DFT (r2SCAN) run on Au3Pt in I4/mmm, (100) slab, 6.2 Å thick finished: E_surf = 1.3 J/m^2
DFT (r2SCAN) run on Fe2CoNi in Pmmm, (110) surface, 4.0 Å film (remark: doubtful: it includes the strain energy of another functional's geometry) finished: E_surf = 2.1 J/m^2
optPBE-vdW run on Fr2N2Br in C2/m, (010) slab, 9.9 Å thick (remark: doubtful: it includes the strain energy of another functional's geometry) finished: E_surf = 0.2 J/m^2
rSCAN run on SrS3 in Aea2, (100) slab, 10.1 Å thick (remark: doubtful: it includes the strain energy of another functional's geometry) finished: E_surf = 0.3 J/m^2
DFT (r2SCAN) run on Ni2PdPtFe6 in P4mm, (110) slab, 7.5 Å thick finished: E_surf = 2.2 J/m^2
DFT (LDA) run on AuPb3 in I-42m, (110) surface, 8.5 Å film (remark: doubtful: it includes the strain energy of another functional's geometry) finished: E_surf = 0.6 J/m^2
DFT (r2SCAN) run on VLaOSe2 in C2/m, (010) slab, 3.9 Å thick finished: E_surf = 0.5 J/m^2
PET-OMAD-S (machine-learned potential) run on Cu8Au in I4/mmm, (101) slab, 9.9 Å thick finished: E_surf = 1.8 J/m^2
hybrid DFT (HSE06) run on Tl4InI5 in Immm, (010) surface, 3.4 Å film finished: E_surf = 0.1 J/m^2
DFT (LDA) run on Ga3PdSr2 in P-6m2, (11-20) slab, 8.7 Å thick (remark: doubtful: it includes the strain energy of another functional's geometry) finished: E_surf = 1.0 J/m^2
DFT-PBEsol run on MoP2 in Cmc2_1, (100) slab, 7.8 Å thick finished: E_surf = 2.6 J/m^2
SevenNet-0 (machine-learned potential) run on SrLa7 in Immm, (010) surface, 11.4 Å film finished: E_surf = 0.3 J/m^2